Computed values

Compound & Symmetry & Case & Theory & Remark & Result \\
\hline
NaRbTeCl6 & #149 & -2.4% [1-100] uniaxial strain & DD-RSH-CAM & - & calculated band gap 5.47 eV \\
W2Co3Al & Cmmm & -3.6% biaxial strain in the (001) plane & PET-OMat-S (machine-learned potential) & without LO-TO splitting & highest zone-center phonon frequency 440 cm⁻¹ \\
AgCu2Pd & #123 & - & r²SCAN & - & volume 13.8 Å³ per atom \\
TiHf3P4 & #156 & - & TM & - & volume 17.0 Å³ per atom \\
Hf3S2Se2Te2 & C2/m & - & r2SCAN+D3(BJ)-ATM & - & density of states within about 0.4 eV of the Fermi level 0.126 states/eV per atom \\
CdNi2Pt3 & #123 & - & PBEsol+SOC & - & density of states within about 0.2 eV of the Fermi level 1.187 states/eV per atom; largest spin moment on one atom 0.602 μB; largest orbital moment on one atom, in size 0.076 μB \\
In3N2P & P3m1 & +1% uniaxial strain along [11-20] & GGA-PBEsol & - & volume 18.4 Å³ per atom \\
TaZr3N4 & #25 & - & rVV10 & doubtful: it includes the strain energy of another functional's geometry & formation energy -1.58 eV per atom \\
Cu4Pd & #87 & +2.25% [001] uniaxial strain & HSE & - & density of states within about 0.2 eV of the Fermi level 0.247 states/eV per atom; energy relative to the unstrained cell 1.449 meV/atom; uniaxial stress, positive in tension 1.679 GPa \\
Na2HgBi & Cmcm & - & BEEF-vdW & doubtful: it relaxed to a cell whose proportions differ from the given one's by over 8% & calculated band gap 0.00 eV \\
Tl2MgCaBr3Cl3 & #1 & - & N12 & - & mean electron effective mass 0.50 electron masses \\
ZnPdScMg & #44 & - & HSE & - & calculated band gap 0.00 eV \\